Computed values

1. indium zinc oxide (amorphous, 1 In per 3 Zn), Zn atom (bonded to 4 O; 2.41 Å from the defect) at interstitial H (charge +1; as a hydroxyl; nearest metals Zn at 2.1 Å, Zn at 2.4 Å, In at 2.6 Å, In at 2.7 Å and Zn at 2.7 Å): r²SCAN (remark: not checked against measurements; a learned potential made the glass; includes a lasting rearrangement of the glass; without the cell's charged background, about 0.2 eV higher per unit of positive charge; with the core hole its sign may differ) Zn 1s BE shift (initial state only) vs. mean Zn BE of the defect-free film 0.17 eV, change in the atom's initial-state Zn 1s binding energy on introducing the defect 0.32 eV
2. a-In–Ga–Zn–O with cation ratio In:Ga:Zn = 4:2:3, Zn atom (bonded to 5 O; 3.11 Å from the defect) at an O vacancy (charge 0; the missing O was bonded to 3 In and 1 Zn; nearest metals In at 1.7 Å, In at 2.1 Å, Zn at 2.4 Å, In at 2.7 Å and Zn at 3.1 Å): r²SCAN (remark: not checked against measurements; a learned potential made the glass; it may ionize in a larger cell; with the core hole its sign may differ) Zn 1s BE shift (initial state only) vs. mean Zn BE of the defect-free film -0.27 eV, change in the atom's initial-state Zn 1s binding energy on introducing the defect 0.02 eV
3. amorphous InGaZnO4 quenched at 270 K/ps, Zn atom (bonded to 4 O; 3.28 Å from the defect) at an O vacancy (charge 0; the missing O was bonded to 1 In and 2 Ga; nearest metals Ga at 1.7 Å, In at 2.0 Å, Ga at 2.1 Å, Ga at 3.0 Å and Zn at 3.3 Å): r²SCAN (remark: not checked against measurements; a learned potential made the glass; with the core hole its sign may differ) Zn 1s BE shift (initial state only) vs. mean Zn BE of the defect-free film 0.10 eV, change in the atom's initial-state Zn 1s binding energy on introducing the defect -0.14 eV
4. a-In–Ga–Zn–O with cation ratio In:Ga:Zn = 1:1:4, Zn atom (bonded to 4 O; 2.27 Å from the defect) at an O vacancy (charge +2; the missing O was bonded to 1 In, 1 Ga and 1 Zn; nearest metals Ga at 1.9 Å, In at 2.1 Å, Zn at 2.3 Å, Zn at 3.2 Å and Zn at 3.3 Å): r²SCAN (remark: not checked against measurements; a learned potential made the glass; includes a lasting rearrangement of the glass; without the cell's charged background, about 0.2 eV higher per unit of positive charge; with the core hole its sign may differ) Zn 1s BE shift (initial state only) vs. mean Zn BE of the defect-free film -0.03 eV, change in the atom's initial-state Zn 1s binding energy on introducing the defect 0.20 eV